First-principles data

monoclinic Ga₂O₃, gallium vacancy adjacent to magnesium substituting for gallium, on Ga bonded to 4 O at 1.84 Å on average and Ga bonded to 4 O at 1.84 Å on average, magnetization 2 μB per cell at charge +2 and 1 μB per cell at charge +1
functional: r2SCAN
remark: the same atoms are lower as another defect; one charge would lose its carrier to a band; the host also self-traps holes; such energies were too low in their lab check
vertical hole photoionization energy of the defect in charge state +2: 0.96 eV

monoclinic ZrO₂ (P2₁/c), oxygen self-interstitial, total magnetization (μB): 0 for q = 0, 1 for q = -1
functional: DD-r2SCAN
remark: a lower electronic state was found; one charge is never the lowest (negative U); such values missed their lab check
vertical defect-to-conduction-band transition energy, initial charge -1: 5.84 eV

baddeleyite-type HfO₂, lithium interstitial adjacent to strontium substituting for hafnium, μ_tot(q = 0) = 1 μB, μ_tot(q = -1) = 0 μB, q = -1 in a metastable atomic configuration
functional: HSE06
remark: one charge is never the lowest (negative U); the host also self-traps holes; such energies were too low in their lab check
vertical hole photoionization energy of the defect in charge state 0: 2.64 eV

HfZrO4 (Pc), Y on Zr's site next to a vacancy of O, on the O site with 1 Hf + 2 Zr neighbours at a mean 2.11 Å, net spin 1 μB at charge +2 and 0 μB at charge +1
functional: HSE06
remark: the host also self-traps holes; such energies were too low in their lab check
vertical hole photoionization energy of the defect in charge state +2: 1.92 eV